{"compound": "α-YSF", "space_group": "P4/nmm", "system": "S vacancy", "method": "r2SCAN with HSE06 band edges", "remark": "further charges may be stable", "no. of unpaired electrons for defect charge +2": 0.00, "no. of unpaired electrons for defect charge +1": 1}
{"compound": "SrSn(PO4)2", "space_group": "C2/c", "system": "Al on Sn's site", "method": "r2SCAN with HSE06 band edges", "remark": "further charges may be stable", "no. of unpaired electrons for defect charge 0": 1, "no. of unpaired electrons for defect charge -1": 0.00}
{"compound": "zinc-blende GeSi", "system": "Zn interstitial (Zn_i)", "method": "r2SCAN with HSE06 band edges", "remark": "further charges may be stable", "no. of unpaired electrons for defect charge +1": 1, "no. of unpaired electrons for defect charge 0": 0.00}
{"compound": "monoclinic gallium sesquiselenide", "system": "missing Ga atom (V_Ga), Wyck. 4a, frac. coords. 0 0.09 0", "method": "r2SCAN with HSE06 band edges", "no. of unpaired electrons for defect charge +1": 0.00, "no. of unpaired electrons for defect charge -1": 0.00, "no. of unpaired electrons for defect charge -2": 1, "no. of unpaired electrons for defect charge -3": 0.00}
{"compound": "monoclinic HfTl2Se3", "space_group": "P2_1/m", "system": "Tl antisite on the Se site (Tl_Se), atomic position 2e: 0.45, 0.25, 0.29", "method": "r2SCAN+rVV10 with HSE06 band edges", "remark": "further charges may be stable", "no. of unpaired electrons for defect charge +3": 0.00, "no. of unpaired electrons for defect charge +2": 1, "no. of unpaired electrons for defect charge -2": 1, "no. of unpaired electrons for defect charge -3": 0.00}
{"compound": "rhombohedral RhTe6I3", "space_group": "R-3c", "system": "O-for-I substitution (O_I)", "method": "r2SCAN+rVV10 with HSE06 band edges", "remark": "further charges may be stable", "no. of unpaired electrons for defect charge 0": 1, "no. of unpaired electrons for defect charge -1": 0.00}
{"compound": "RbZn2(BO3)Cl2", "space_group": "R32", "system": "Li on Zn's site", "method": "r2SCAN with HSE06 band edges", "remark": "further charges may be stable", "no. of unpaired electrons for defect charge 0": 1, "no. of unpaired electrons for defect charge -1": 0.00}
{"compound": "Ba2AsSe3Br", "space_group": "Pnma", "system": "K on Ba's site, site 4c at 0.13 0.25 0.14", "method": "r2SCAN+rVV10 with HSE06 band edges", "remark": "further charges may be stable", "no. of unpaired electrons for defect charge 0": 1, "no. of unpaired electrons for defect charge -1": 0.00}
{"compound": "rhombohedral Zn4SeS3", "space_group": "R3m", "system": "missing Zn atom (V_Zn), Wyck. 3a, frac. coords. 0 0 0", "method": "r2SCAN with HSE06 band edges", "no. of unpaired electrons for defect charge +2": 0.00, "no. of unpaired electrons for defect charge 0": 0.00, "no. of unpaired electrons for defect charge -1": 1, "no. of unpaired electrons for defect charge -2": 0.00}
{"compound": "triclinic SrSbS2F", "space_group": "P-1", "system": "Te-for-Sb substitution (Te_Sb), site multiplicity 2, Wyckoff letter i, coordinates 0.23, 0.96, 0.37", "method": "r2SCAN+rVV10 with HSE06 band edges", "no. of unpaired electrons for defect charge +1": 0.00, "no. of unpaired electrons for defect charge 0": 1, "no. of unpaired electrons for defect charge -1": 0.00}
{"compound": "triclinic GaPSeS3", "space_group": "P1", "system": "missing Se atom (V_Se)", "method": "r2SCAN with HSE06 band edges", "no. of unpaired electrons for defect charge +2": 0.00, "no. of unpaired electrons for defect charge +1": 1, "no. of unpaired electrons for defect charge 0": 0.00, "no. of unpaired electrons for defect charge -1": 1, "no. of unpaired electrons for defect charge -2": 0.00}
{"compound": "hexagonal magnesium imide (MgNH)", "space_group": "P6/m", "system": "missing Mg atom (V_Mg), Wyckoff 6j, x = 0.07, y = 0.43, z = 0", "method": "r2SCAN with HSE06 band edges", "no. of unpaired electrons for defect charge +2": 0.00, "no. of unpaired electrons for defect charge +1": 1, "no. of unpaired electrons for defect charge 0": 0.00, "no. of unpaired electrons for defect charge -2": 0.00}